DFT results

cyclo[C(CHCH)CHCHCHCH](ads) → cyclo[C(CHC)CHCHCHCH](ads) + H(ads) over Al-terminated RuAl (100) by RPBE//rev-vdW-DF2 -> forward barrier E_a,fwd, referenced to the adsorbed reactant 1.23 eV
dissociation step *CHCCH → *CHC + *CH on the (110) facet of W by optB88-vdW//rev-vdW-DF2 (remark: the same calculation in rev-vdW-DF2 missed its lab check) -> forward barrier E_a,fwd, referenced to the adsorbed reactant 0.37 eV
CH₃C(CH)NH₂(a) → CH₃C(C)NH₂(a) + H(a) on the Rh(111) facet by r2SCAN+rVV10//rev-vdW-DF2 (remark: the same calculation in rev-vdW-DF2 missed its lab check; the slab's lower magnetic state isn't used) -> forward barrier E_a,fwd, referenced to the adsorbed reactant 0.39 eV
decomposition step of surface-bound cyclic C(CH₃)CH₂CH₂CH₂CH₂ to cyclic C(CH₃)CH₂CH₂CH₂CH plus adsorbed H on Ru(0001) by r2SCAN+rVV10//rev-vdW-DF2 (remark: the same calculation in rev-vdW-DF2 missed its lab check) -> forward barrier E_a,fwd, referenced to the adsorbed reactant 0.33 eV